- CdZnSi4O10 (Amm2): r2SCAN enthalpy of formation -2.42 eV per atom
- Ga2AsBr (P-6m2): MACE-MPA-0 (machine-learned potential) (remark: doubtful: it includes the strain energy of another functional's geometry) enthalpy of formation -0.24 eV per atom
- BaPbTi2O6 (Amm2): PBE enthalpy of formation -2.67 eV per atom
- PtPd3Si4 (Pm): PBE enthalpy of formation -0.57 eV per atom
- Ru2Se3Te (P3m1): PBE+D3(BJ) enthalpy of formation -0.10 eV per atom
- MnFePt2 (Pmmm): MACE-MPA-0 (machine-learned potential) enthalpy of formation -0.29 eV per atom
- MnCdO2 (P4/mmm): PBE (remark: not the ground state) enthalpy of formation -1.09 eV per atom
- NiIn2 (P-3m1): PET-OMat-S (machine-learned potential) enthalpy of formation 0.07 eV per atom
- SiSBr2 (C2/m): LDA enthalpy of formation -0.35 eV per atom
- CsMoF3 (Pm-3m): PBEsol enthalpy of formation -1.79 eV per atom
- TiTaGe2Si2 (F222): PET-OMAD-S (machine-learned potential) enthalpy of formation -0.51 eV per atom
- TaVO5 (Pm): PBE (remark: doubtful: it includes the strain energy of another functional's geometry) enthalpy of formation -2.46 eV per atom